Crystal; Symmetry; Theory; Result; experiment
Ba4ZnIr2O10; Cmc21; r2SCAN meta-GGA; average electron effective mass 41.00 m_0; -
BaYNi2P2; P-3m1; r2SCAN meta-GGA; "elastic modulus c11 181 GPa; elastic modulus c12 71.9 GPa; elastic modulus c13 60.3 GPa; elastic modulus c33 147 GPa; elastic modulus c44 44.5 GPa; elastic modulus c14 3.5 GPa"; -
Li2NpSnBr8; P-1; r²SCAN+U; magnetic polarization J 0.089 T; -
CaGaNbO5; C2/c; HSE06 hybrid DFT; "calculated direct band gap 4.59 eV; calculated band gap including spin-orbit coupling 4.54 eV"; -
LaIn2Ge; P4mm; r2SCAN meta-GGA; "imaginary part of the interband dielectric function at 0.5 eV 21; imaginary part of the interband dielectric function at 0.75 eV 27; imaginary part of the interband dielectric function at 1 eV 28; imaginary part of the interband dielectric function at 1.25 eV 28; imaginary part of the interband dielectric function at 1.5 eV 24; imaginary part of the interband dielectric function at 2 eV 26"; -
Ba2CuZn2; C2/m; r2SCAN meta-GGA; "reflectivity (450 nm) 52 %; reflectivity (550 nm) 63 %; reflectivity (633 nm) 68 %; reflectivity (650 nm) 69 %"; -
Rb2Mg5Sb4; Cmcm; r²SCAN+rVV10; calculated band gap Eg 1.81 eV; -
MgNi4In8; I4/mmm; r2SCAN meta-GGA; "nearest-neighbour bond length d(Ni–In) 2.71 Å; nearest-neighbour bond length d(Mg–In) 2.93 Å"; -
Lu3C2H; Immm; r2SCAN meta-GGA; "absorptance averaged over the solar spectrum in the opaque limit 64 %; visible transmittance T_vis at a film thickness of 10 nm 43 %; energy width ΔE of the hyperbolic window 0.00 eV; average interband ε₂ between 800 and 2500 nm 9.4"; -
Sb(SeO3)F; P21/m; r²SCAN+rVV10; calculated band gap Eg 3.96 eV; -
Na3Li5Br8; R-3m; r2SCAN meta-GGA; "in-plane (ab) hole effective mass 1.8 m_0; c-axis hole effective mass 2.3 m_0"; -
Na3PuV2Se6; C2/m; r2SCAN meta-GGA; "effective valence band density of states (300 K) 2.3e+20 per cm³; splitting between the top valence band and the next same-spin band 0.10 eV; ΔE to VB top of opposite spin 0.78 eV"; -
ScAgAu2Al2; P-3m1; r2SCAN meta-GGA; "reflectivity (450 nm) 49 %; reflectivity (550 nm) 56 %; reflectivity (633 nm) 58 %; reflectivity (650 nm) 58 %"; -
Pt6AgIn8; R-3; r2SCAN meta-GGA; "Pt 5d contribution to N(EF) in states per eV per Pt atom 0.20; Ag 4d contribution to N(EF) in states per eV per Ag atom 0.075; In 5s contribution to N(EF) in states per eV per In atom 0.062; In 5p contribution to N(EF) in states per eV per In atom 0.27"; -
ScIrF6; R-3; r2SCAN meta-GGA; "mean Bader effective charge QB of Sc 2.27 e; mean Bader effective charge QB of Ir 1.82 e; mean Bader effective charge QB of F -0.68 e"; -
CaAgCu2F8; I-4; r2SCAN meta-GGA; atomic volume 12.7 Å³ per atom; -
ZrNi6Ga6; Immm; r2SCAN meta-GGA; "elastic modulus c44 64.6 GPa; elastic modulus c55 85.2 GPa; elastic modulus c66 71.0 GPa"; -
TiMoNi6; Pmm2; r2SCAN meta-GGA; "mean Bader effective charge QB of Ti 1.47 e; mean Bader effective charge QB of Mo 0.76 e; mean Bader effective charge QB of Ni -0.37 e"; -
PuSnBr6; C2/m; r²SCAN+rVV10; average electron effective mass 13.00 m_0; -
NiCrO4·H2O; C2/c; HSE06 hybrid DFT; calculated direct band gap 3.37 eV; -
Tl2CuPdF6; I4/mmm; r²SCAN+U; "calculated direct band gap 1.81 eV; calculated band gap including spin-orbit coupling 1.43 eV"; -
Sr2GaSi; Amm2; r2SCAN meta-GGA; bulk modulus 40 GPa; -
Rb2SeCl6; Fm-3m; r²SCAN+rVV10; "energy above the convex hull 0.0 meV per atom; cohesion energy 2.77 eV/atom; mass per unit volume 3.15 g/cm³"; density = 3.07 g/cm³ (cubic I1_1)
Ni5AlTe2; I4/mmm; r²SCAN+rVV10; "CIE L* 82; color coordinate a* 0.00; CIELAB b* 3; CIELAB chroma C* 3"; -